DFT results

AlLaO3 (#156) by GGA-PBEsol => mean electron effective mass 0.53 electron masses
MgAl2S2Se2 (R-3m), -1.6% biaxial strain in the (0001) plane by SCAN => mean electron effective mass 0.42 electron masses
BaCaTi2O6 (P4/mmm), on the lattice of BaSrTi2O6 by GGA-PBEsol => mean electron effective mass 0.56 electron masses
CHfLi4O6 (#5) by r2SCAN+rVV10 => mean electron effective mass 1.51 electron masses
CdI2-type Cl2Mg, (0001) plane strained biaxially by +1.5% by r²SCAN => mean electron effective mass 0.38 electron masses
SSeZr, two-dimensional crystal, in-plane strain: +2%, biaxial by GGA-PBEsol => mean electron effective mass 0.47 electron masses
KBiTi2O6 (Pmm2) by GGA-PBE (remark: doubtful) => mean electron effective mass 1.79 electron masses
O9Pb3Ti2Zr (#99), ε_biax = +2.25% in the (001) plane, all other strains zero by GGA-PBE => mean electron effective mass 1.05 electron masses